Calculated properties

With r²SCAN, we obtain for the (01-1) surface of CaGeO3 wollastonite (space group P-1) (ending in O over 2 O, from the bulk band edges) a VBM depth below vacuum of 7.43 eV.
Calculations on the P–vacancy complex (P_Te–v_Cd) in CdTe with HSE (remark: P_Te–v_Cd can rearrange into a lower defect; shallow levels aren't counted) yield a min. stable charge state of -2 e.
With r2SCAN with HSE06 band edges, we obtain for P replacing Ge in ordered Ge0.125Si0.875 (space group P-43m) (under the most favorable growth conditions for the defect) a formation energy (charge +1, Fermi level at VBM) of -0.32 eV and a formation energy (charge 0, Fermi level at VBM) of 0.62 eV.
Calculations on Li(XeF2)3(AsF6) (space group P2_1) with r2SCAN+rVV10 yield an exfoliation energy E_exf with the layer frozen at its bulk geometry of 65.4 meV/Å^2, a layer-to-layer distance in the crystal of 6.49 Å and a closest atomic contact between neighboring layers of 2.97 Å.
With r²SCAN, we obtain for the CaFeOSe(013) surface (space group Pnma) (outermost layer O, subsurface Fe) a height of occupied surface states above the valence-band maximum (VBM) of 0.27 eV and a tensile surface stress τ averaged over in-plane directions of 0.4 N/m.
Calculations on Pb replacing Bi in Bi2TeS2 (space group R3m) (at (0, 0, 0.21), Wyckoff 3a) with r2SCAN+rVV10 with HSE06 band edges yield a trap level Et − Ev (+3/-1) of 0.13 eV and a trap depth Ec − Et (+3/-1) of 1.03 eV.
Calculations on As vacancy in K3BAs2 (space group C2/c) with DD-RSH-CAM (remark: further charges may be stable) yield a trap level Et − Ev (+1/0) of 2.17 eV and a trap depth Ec − Et (+1/0) of 0.63 eV.
Calculations on the (001) surface of CuGa3As2Se2 (space group P-4m2) (ending in half a plane of Cu over Se) with r²SCAN yield a vertical relaxation of surface copper (negative towards the centre of the slab) of -1.14 Å.
Calculations on a Ba-on-Zn antisite in Ba2ZnBi2 (space group Ibam) (under the most favorable growth conditions for the defect) with r2SCAN+rVV10 with HSE06 band edges yield a formation energy (charge 0, Fermi level at VBM) of 1.76 eV.
Calculations on SnI2O6F2 (space group P2_1) with r2SCAN+rVV10 yield a distance between the nearest iodine and oxygen atoms of 1.81 Å and a distance between the nearest tin and fluorine atoms of 1.97 Å.
Calculations on a random alloy of Y2Mo1.25Ti0.75O7 (space group I41/a) with HSE yield a calculated band-gap energy of 1.32 eV.
With r2SCAN with HSE06 band edges, we obtain for Fe replacing Mg in MgBeS2 (space group I-42d) (remark: further charges may be stable) an E_ZPL (electron capture, initial charge +1) of 2.79 eV, a reorganization energy for electron capture by the q = +1 defect of 0.38 eV, an average phonon energy ⟨ħω⟩ for electron trapping at a defect of charge +1 of 56 meV, a lower-bound Huang-Rhys factor for capture of an electron by the defect with charge +1 of 6.8, a classical barrier for nonradiative electron capture in the +1 charge state of 3.84 eV and a free-to-bound emission peak (radiative electron capture, initial q = +1) of 2.41 eV.
Calculations on the Be–vacancy complex (Be_B–v_B) in hexagonal BN with r²SCAN (remark: Be_B–v_B can rearrange into a lower defect) yield a trap level Et − Ev (-1/-2) of 2.67 eV.
Calculations on the Ni5Zn2Al(101) surface (space group I4/mmm) (outermost layer a half-occupied layer of Ni, subsurface Ni and Zn) with r²SCAN yield a surface energy of 2.31 J/m2.
With r²SCAN, we obtain for the (100) surface of D03 Ta3W (space group Fm-3m) (ending in TaW over 2 Ta) a work function Φ of 3.79 eV.
Calculations on a missing Sr atom in Sr14Nb6O29 (space group P1) (at (0.62, 0.88, 0.24), Wyckoff 1a) with r2SCAN with HSE06 band edges (remark: The perfect crystal gains by a distortion that a defect or a carrier set off in another calculation, so it is probably unstable at 0 K, and these numbers are for the undistorted form) yield an emission linewidth at room temperature for electron capture by the -1 charge state of 0.81 eV.